| compound | method | remark | result |
|---|---|---|---|
| Hf5Ge3 on 3C-SiC(110) | r2SCAN | - | interfacial energy 1.85 J m⁻² |
| Mn3Ga(112) grown on CaMg2Sb2(0001) | r2SCAN+rVV10 | this method failed a lab check: work of separation | ideal work of separation 1.17 J m⁻² |
| P6/mmm VB2(10-11) on Pnma BeAl2O4(100) | r2SCAN+rVV10 | - | minimum interfacial distance 1.55 Å; interface dipole Δ 0.97 eV |
| 2D heterostructure MoSe2/MoS2 | r2SCAN+rVV10 | - | adhesion energy 17.46 meV/Å²; interlayer spacing 3.484 Å; interface dipole Δ -0.027 eV |
| P-3m1 BaMg2Sb2(0001) on Pnma Sb2Se3(100) | r2SCAN+rVV10 with HSE06 band edges | - | VBO (BaMg2Sb2 − Sb2Se3) 1.27 eV; CBO (BaMg2Sb2 − Sb2Se3) 1.09 eV |
| Sb(0001) on SnO2(101) (rutile structure) | r2SCAN+rVV10 | this method failed a lab check: a work of adhesion's change between two substrates | ideal work of separation 0.64 J m⁻²; min(W_sep, 2γ_metal) 0.60 J m⁻²; θ_c 0 degrees |
| BeO(11−20) with an Au(111) overlayer | r2SCAN+rVV10 | this method failed a lab check: a work of adhesion's change between two substrates | ideal work of separation 0.49 J m⁻²; min(W_sep, 2γ_metal) 0.49 J m⁻²; θ_c 127 degrees |
| Y3Si5 contact to Si(111), with segregated O | r2SCAN | - | interfacial energy -1.49 J m⁻² |
| WO3(001) with a W(110) overlayer | r2SCAN+rVV10 | this method failed its lab check | ideal work of separation 1.86 J m⁻²; min(W_sep, 2γ_metal) 1.86 J m⁻²; θ_c 122 degrees |
| P63mc BeO(11-20) on R3m GeTe(11-20) | r2SCAN+rVV10 with HSE06 band edges | - | VBO (BeO − GeTe) -3.74 eV; CBO (BeO − GeTe) 5.15 eV |
| CaBr2(100) grown on hexagonal MoS2(0001) | r2SCAN+rVV10 | - | ideal work of separation 0.13 J m⁻²; minimum interfacial distance 3.43 Å; interface dipole Δ 0.11 eV |
| Pt2B(0001) grown on rhombohedral LaAlO3(11-20) | r2SCAN+rVV10 | - | minimum interfacial distance 2.07 Å; interface dipole Δ 1.29 eV |
| LiTa3O8(010)/hexagonal GaN(10-10) heterostructure | r2SCAN+rVV10 with HSE06 band edges | - | VBO (LiTa3O8 − GaN) -2.55 eV; CBO (LiTa3O8 − GaN) -0.84 eV |
| La2Zr2O7(110) grown on Au(111) | r2SCAN+rVV10 | an idealized interface; this method failed its lab check | relaxed-ion inverse interface capacitance 3.8 m²/F; relaxed-ion EOT penalty 1.3 Å |
| InSiTe3(0001) grown on NaHoS2(0001) | r2SCAN+rVV10 | - | ideal work of separation 0.31 J m⁻²; minimum interfacial distance 3.29 Å; interface dipole Δ 1.08 eV |
| Cu2MgSiS4(110)/InGaAs2(100) [zincblende (110)] heterostructure | r2SCAN+rVV10 with HSE06 band edges | - | VBO (Cu2MgSiS4 − InGaAs2) -0.53 eV; CBO (Cu2MgSiS4 − InGaAs2) 2.01 eV |
| I41/amd ZrSiO4(100) on I41/amd HfSiO4(100) | r2SCAN+rVV10 | - | ideal work of separation 2.65 J m⁻²; minimum interfacial distance 2.11 Å; interface dipole Δ -0.24 eV |
| ferroelectric orthorhombic ZrO2(100) grown on SiO2(001) (P41212) | r2SCAN+rVV10 | - | minimum interfacial distance 1.62 Å; interface dipole Δ -0.58 eV |
| Fe(110) on BaO-ended BaSnO3(001) (cubic perovskite structure) | r2SCAN+rVV10 | - | interfacial separation 2.45 Å |
| crystalline HfZrN2/a-HfO2 interface, with 7 O/nm² at the interface | r2SCAN | a learned potential made the glass; this method failed its lab check | eWF 4.364 eV |
| TiSi2(010) (Cmcm) grown on SrBr2(001) | r2SCAN+rVV10 | - | minimum interfacial distance 2.45 Å; interface dipole Δ 0.10 eV |
| P63/mmc YSF(10-10) on Ibam SiSe2(010) | r2SCAN+rVV10 with HSE06 band edges | - | VBO (YSF − SiSe2) -0.93 eV; CBO (YSF − SiSe2) -0.05 eV |
| Fd-3m SrPd2(111) on Pm-3m LaCd(111) | r2SCAN+rVV10 | - | ideal work of separation 2.68 J m⁻²; minimum interfacial distance 2.92 Å; work function of SrPd2 minus that of LaCd 0.42 eV |
| monoclinic MoO2(10-1) grown on hexagonal Si3N4(10-10) | r2SCAN+rVV10 | - | minimum interfacial distance 1.67 Å; interface dipole Δ -1.28 eV |